First-principles data

[r²SCAN] Mg₈CuIn₂ intermetallic [#71]: resistivity times mean free path along worst axis = 15.4 ×10⁻¹⁶ Ω m²
[r²SCAN] LaRhCuAl₅ intermetallic [#44]: resistivity times mean free path along worst axis = 20.9 ×10⁻¹⁶ Ω m²
[r²SCAN] V₃IrPt₂ intermetallic [#123]: resistivity times mean free path along worst axis = 14.3 ×10⁻¹⁶ Ω m²
[r²SCAN] Pd₄AuGa intermetallic [#65]: resistivity times mean free path along worst axis = 22.0 ×10⁻¹⁶ Ω m²